Computed values

| crystal | space group | functional | average of the 6 shortest interatomic distances from the Al site [angstrom] |
|---|---|---|---|
| aluminum orthotantalate | No. 12 | r2SCAN | 1.914 |
| AlVO4 | P2/c | HSE06 | 1.911 |